Simulation summary

Q: What does ωB97M-V without VV10//ωB97X-D3(BJ) give for gaseous nPrSH (name: 1-propanethiol) (remark: not checked against measurements)?
A: The static isotropic electronic polarizability α_iso is 9.08 Å^3.

Task: estimate the ωB97M-V without VV10//ωB97X-D3(BJ) result for gaseous PtCl3 (name: platinum trichloride) (remark: not checked against measurements).
Answer: static isotropic electronic polarizability α_iso 13.5 Å^3

Q: What does ωB97M-V without VV10//ωB97X-D3(BJ) give for gaseous MgCl(SH) (name: chloro(sulfanyl)magnesium) (remark: not checked against measurements)?
A: The static isotropic electronic polarizability α_iso is 9.00 Å^3.

Q: What does ωB97M-V without VV10//ωB97X-D3(BJ) give for gaseous GaCl2(OMe) (name: dichloro(methoxo)gallium) (remark: not checked against measurements)?
A: The static isotropic electronic polarizability α_iso is 10.6 Å^3.

Q: What does ωB97M-V without VV10//ωB97X-D3(BJ) give for gaseous WHCl (name: chlorohydridotungsten) (remark: not checked against measurements)?
A: The static isotropic electronic polarizability α_iso is 9.67 Å^3.

Task: estimate the ωB97M-V without VV10//ωB97X-D3(BJ) result for gaseous NiCl2(C2H4) (name: dichloro(ethylene)nickel) (remark: not checked against measurements).
Answer: static isotropic electronic polarizability α_iso 12.0 Å^3

Q: What does ωB97M-V without VV10//ωB97X-D3(BJ) give for gaseous Ir(CO)2(NO) (name: dicarbonyl(nitrosyl)iridium) (remark: not checked against measurements)?
A: The static isotropic electronic polarizability α_iso is 13.2 Å^3.

Task: estimate the ωB97M-V without VV10//ωB97X-D3(BJ) result for gaseous Al(O2CH) (name: (formato)aluminium) (remark: not checked against measurements).
Answer: static isotropic electronic polarizability α_iso 8.31 Å^3

Task: estimate the ωB97M-V without VV10//ωB97X-D3(BJ) result for gaseous SFCl (name: chlorofluorosulfur) (remark: not checked against measurements).
Answer: static isotropic electronic polarizability α_iso 5.58 Å^3

Q: What does ωB97M-V without VV10//ωB97X-D3(BJ) give for gaseous BF(NH2)2 (name: diaminofluoroborane) (remark: not checked against measurements)?
A: The static isotropic electronic polarizability α_iso is 5.02 Å^3.

Task: estimate the ωB97M-V without VV10//ωB97X-D3(BJ) result for gaseous InMe3(thf) (name: trimethyl(tetrahydrofuran)indium) (remark: not checked against measurements).
Answer: static isotropic electronic polarizability α_iso 19.0 Å^3

Task: estimate the ωB97M-V without VV10//ωB97X-D3(BJ) result for gaseous Mo(PhEt)(CO)3 (name: tricarbonyl(ethylbenzene)molybdenum) (remark: not checked against measurements).
Answer: static isotropic electronic polarizability α_iso 26.3 Å^3

Task: estimate the ωB97M-V without VV10//ωB97X-D3(BJ) result for gaseous WCl3(NH2) (name: amidotrichlorotungsten) (remark: not checked against measurements).
Answer: static isotropic electronic polarizability α_iso 14.3 Å^3

Task: estimate the ωB97M-V without VV10//ωB97X-D3(BJ) result for gaseous Mo(SiH3)F5 (name: pentafluoro(silyl)molybdenum) (remark: not checked against measurements).
Answer: static isotropic electronic polarizability α_iso 11.4 Å^3

Task: estimate the ωB97M-V without VV10//ωB97X-D3(BJ) result for gaseous Ge(SiH3)3 (name: tris(silyl)germanium) (remark: not checked against measurements).
Answer: static isotropic electronic polarizability α_iso 19.5 Å^3

Task: estimate the ωB97M-V without VV10//ωB97X-D3(BJ) result for gaseous SiMeBr3 (name: tribromo(methyl)silane) (remark: not checked against measurements).
Answer: static isotropic electronic polarizability α_iso 15.0 Å^3

Task: estimate the ωB97M-V without VV10//ωB97X-D3(BJ) result for gaseous Ni(dmap) (name: (1-dimethylamino-2-propoxo)nickel) (remark: not checked against measurements).
Answer: static isotropic electronic polarizability α_iso 15.4 Å^3

Task: estimate the ωB97M-V without VV10//ωB97X-D3(BJ) result for gaseous SiH2(OH) (name: dihydrido(hydroxo)silicon) (remark: not checked against measurements).
Answer: static isotropic electronic polarizability α_iso 5.56 Å^3

Q: What does ωB97M-V without VV10//ωB97X-D3(BJ) give for gaseous CoHF (name: fluorohydridocobalt) (remark: not checked against measurements)?
A: The static isotropic electronic polarizability α_iso is 4.11 Å^3.

Q: What does ωB97M-V without VV10//ωB97X-D3(BJ) give for gaseous GeH3Cl (name: chlorogermane) (remark: not checked against measurements)?
A: The static isotropic electronic polarizability α_iso is 6.94 Å^3.

Task: estimate the ωB97M-V without VV10//ωB97X-D3(BJ) result for gaseous NiF(dmap) (name: (1-dimethylamino-2-propoxo)fluoronickel) (remark: not checked against measurements).
Answer: static isotropic electronic polarizability α_iso 14.5 Å^3

Q: What does ωB97M-V without VV10//ωB97X-D3(BJ) give for gaseous InMe2(Me-amd) (name: (N,N'-dimethylacetamidinato)dimethylindium) (remark: not checked against measurements)?
A: The static isotropic electronic polarizability α_iso is 19.2 Å^3.

Q: What does ωB97M-V without VV10//ωB97X-D3(BJ) give for gaseous Mo(NH2)2 (name: diamidomolybdenum) (remark: not checked against measurements)?
A: The static isotropic electronic polarizability α_iso is 10.8 Å^3.

Task: estimate the ωB97M-V without VV10//ωB97X-D3(BJ) result for gaseous AlMe3(AsH3) (name: (arsine)trimethylaluminium) (remark: not checked against measurements).
Answer: static isotropic electronic polarizability α_iso 15.2 Å^3